Simulation summary

Within PBEsol, the (110) surface of MgLa2Zn [Fm-3m] (13.4 Å film) is found to have a surface energy σ of 0.86 J m⁻².

Within PBEsol, a (0 1 0)-oriented Ag2Al surface [P21/m] (8.9 Å film) is found to have a surface energy σ of 1.18 J m⁻².

The (100) surface of Ta3WMo2 [Cmmm] (9.2 Å film) was studied in HSE06 (remark: doubtful: it includes the strain energy of another functional's geometry), where its surface energy σ equals 2.85 J m⁻².

Within PBEsol+SOC, the (110) surface of PuBi [Fm-3m] (8.9 Å film) (remark: not the ground state) is found to have a surface energy σ of 1.02 J m⁻².

a (1 1 0)-oriented Hf4CN3 surface [P4/mmm] (4.5 Å film) was studied in r²SCAN+D3(BJ)+SOC (remark: doubtful: it includes the strain energy of another functional's geometry), where its surface energy σ equals 2.11 J m⁻².

The (010) surface of Y2RhSn [P21/m] (3.9 Å film) was studied in r2SCAN, where its surface energy σ equals 1.16 J m⁻².

a (1 1 0)-oriented MgHfIr2 surface [P4/mmm] (11.4 Å film) was studied in r2SCAN, where its surface energy σ equals 2.18 J m⁻².

a (1 1 0)-oriented Fe3Co2Pt4Ni surface [Pmm2] (4.3 Å film) was studied in MACE-MPA-0 (machine-learned potential) (remark: doubtful), where its surface energy σ equals 1.72 J m⁻².

Within PBEsol, a (0001)-oriented RhNi3 surface [P63/mmc] (4.1 Å film) is found to have a surface energy σ of 2.16 J m⁻².

a (1 0 0)-oriented CaTi2Ir2 surface [I4/mmm] (6.3 Å film) was studied in r²SCAN+SOC (remark: doubtful: it includes the strain energy of another functional's geometry), where its surface energy σ equals 1.81 J m⁻².

a (11-20)-oriented V2GaC surface [R-3m] (4.4 Å film) was studied in PET-MAD-S 1.6 (machine-learned potential), where its surface energy σ equals 2.74 J m⁻².

The (001) surface of LiUN2 [I41/amd] (5.5 Å film) was studied in r2SCAN (remark: doubtful: it includes the strain energy of another functional's geometry), where its surface energy σ equals 0.78 J m⁻².

a (1 1 0)-oriented MnFeAl2 surface [Fm-3m] (6.1 Å film) was studied in WC (remark: doubtful: it includes the strain energy of another functional's geometry), where its surface energy σ equals 2.08 J m⁻².

Within LDA, a (0 0 1)-oriented Ca4IrZn surface [C2/c] (11.0 Å film) is found to have a surface energy σ of 1.13 J m⁻².

Within r2SCAN, a (0 1 0)-oriented Rh2B surface [Pnma] (5.7 Å film) is found to have a surface energy σ of 2.04 J m⁻².

Within TPSS, a (0 1 0)-oriented SnSi6C surface [Cm] (9.1 Å film) (remark: doubtful: it includes the strain energy of another functional's geometry) is found to have a surface energy σ of 0.90 J m⁻².

a (0001)-oriented Co2CuSn4 surface [R-3m] (8.7 Å film) was studied in SevenNet-0 (machine-learned potential), where its surface energy σ equals 0.65 J m⁻².

Within HSE12s, a (0 1 0)-oriented Ti3Ru surface [Cmcm] (4.4 Å film) (remark: doubtful: it includes the strain energy of another functional's geometry) is found to have a surface energy σ of 2.20 J m⁻².

a (1 0 0)-oriented Zr4CoPt surface [I422] (6.5 Å film) was studied in SOGGA (remark: doubtful: it includes the strain energy of another functional's geometry), where its surface energy σ equals 2.13 J m⁻².

Within r2SCAN, the (001) surface of InGa2AlSe6 [C2/c] (9.8 Å film) is found to have a surface energy σ of 0.31 J m⁻².

Within PBEsol, a (0 1 0)-oriented ordered AlP0.6As0.4 surface [Cm] (7.8 Å film) is found to have a surface energy σ of 0.90 J m⁻².

Within MACE-MPA-0 (machine-learned potential), a (1 0 1)-oriented Zr5Al3 surface [I4/mcm] (12.0 Å film) is found to have a surface energy σ of 1.61 J m⁻².

Within PET-OMat-S (machine-learned potential), a (11-20)-oriented MnCo3 surface [P-6m2] (6.1 Å film) is found to have a surface energy σ of 2.55 J m⁻².

a (11-20)-oriented Ba2AgAuAs2 surface [P-6m2] (6.8 Å film) was studied in PBEsol, where its surface energy σ equals 0.82 J m⁻².

a (1 0 0)-oriented Ti4CoCu3 surface [I4mm] (8.6 Å film) was studied in LDA (remark: doubtful: it includes the strain energy of another functional's geometry), where its surface energy σ equals 2.03 J m⁻².

Within vdW-DF-C09, a (0 0 1)-oriented Nb2B3 surface [Cmcm] (9.3 Å film) (remark: doubtful: it includes the strain energy of another functional's geometry) is found to have a surface energy σ of 3.68 J m⁻².

a (1 0 1)-oriented EuRu2As2 surface [I4/mmm] (7.7 Å film) was studied in PET-OMat-S (machine-learned potential), where its surface energy σ equals 1.52 J m⁻².

a (1 1 0)-oriented HfTiNbPd surface [P4mm] (9.2 Å film) was studied in PET-MAD-S 1.6 (machine-learned potential), where its surface energy σ equals 1.96 J m⁻².

Within HISS, a (1 0 0)-oriented Ba2Mg6In surface [C2/m] (21.2 Å film) (remark: doubtful: it includes the strain energy of another functional's geometry) is found to have a surface energy σ of 0.47 J m⁻².

Within r²SCAN+SOC, a (1 1 0)-oriented Sc3Ir2Ga4 surface [C2/m] (7.8 Å film) (remark: doubtful: it includes the strain energy of another functional's geometry) is found to have a surface energy σ of 1.69 J m⁻².

Within HSE06, a (0 1 0)-oriented Ga5NPAs3 surface [Cm] (7.6 Å film) is found to have a surface energy σ of 0.58 J m⁻².

Within PET-OMat-S (machine-learned potential), a (1 0 0)-oriented YNi2Al2 surface [I4/mmm] (8.1 Å film) is found to have a surface energy σ of 1.40 J m⁻².